Task: estimate the r2SCAN meta-GGA result for Zr₂Zn₂In (No. 127).
Answer: mean Bader basin volume (Zr) 16.4 Å³, mean Bader basin volume (Zn) 18.8 Å³ and mean Bader basin volume (In) 24.4 Å³

Q: What does r2SCAN meta-GGA give for Sc₂Ru₃Si₅ (No. 72)?
A: The mean Bader basin volume (Sc) is 11.0 Å³, the mean Bader basin volume (Ru) is 19.8 Å³ and the mean Bader basin volume (Si) is 14.3 Å³.